DFT results

Q: What does r²SCAN give for Hf4Mn3Ru in P4/mmm?
A: The saturation magnetic polarisation J_s is 0.24 T and the spin polarization at the Fermi level is -59 %.

Task: estimate the r2SCAN+SOC result for FePO4 in P6422.
Answer: anisotropy constant K -0.096 MJ/m³ and magneto-crystalline anisotropy energy E_MCA -0.057 meV per magnetic atom

Q: What does r²SCAN give for NbIr2Zn in I4/mmm?
A: The computed band gap with SOC is 0.00 eV.

Q: What does r²SCAN give for CASN in P21?
A: The CBM effective mass is 1.10 m0.

Task: estimate the r²SCAN result for Ca3Ir2Al2 in Pbcm.
Answer: (ρλ)_max (worst transport axis) 46.1 ×10⁻¹⁶ Ω m²

Task: estimate the r²SCAN result for CaIr3Ga4 in P4/mmm.
Answer: absorption cross section per unit volume of a small sphere in water from 400 to 700 nm 17 μm²/μm³ and absorption cross section per unit volume of a small sphere in water from 700 to 1350 nm 5.2 μm²/μm³

Task: estimate the r2SCAN+rVV10 result for C6H15Cu6NS5 in P-1.
Answer: V_zz(N) -5.85 ×10²¹ V/m², asymmetry parameter η of the N EFG tensor 0.13, abs(C_Q) for N 2.89 MHz and position of the highest-frequency peak in the nitrogen NQR spectrum 2.26 MHz

Task: estimate the r²SCAN result for Rb3La(PO4)2 in P-3m1.
Answer: nearest-neighbour bond length d(P–O) 1.51 Å, nearest-neighbour bond length d(La–O) 2.39 Å and nearest-neighbour bond length d(Rb–O) 2.69 Å

Task: estimate the r²SCAN result for Ti6VS12 in C2/m.
Answer: formation energy per atom -1.54 eV/atom

Task: estimate the r2SCAN+U result for Na2FeTcF8 in Cmmm.
Answer: E(VB) − E(VB−1) in the spin channel of the valence-band maximum 0.98 eV and separation of the valence-band edges of the two spin channels 1.17 eV

Q: What does r²SCAN give for CaNi6Ga6 in Immm?
A: The mean Bader basin volume V_Bader of Ca is 11.8 Å3, the mean Bader basin volume V_Bader of Ni is 12.8 Å3 and the mean Bader basin volume V_Bader of Ga is 14.3 Å3.

Q: What does r²SCAN give for TaNb12Ir3 in Pmmm?
A: The Fermi-level density of states g(E_F) in the presence of SOC is 0.72 per eV per atom and the cohesive energy with SOC is 6.81 eV/atom.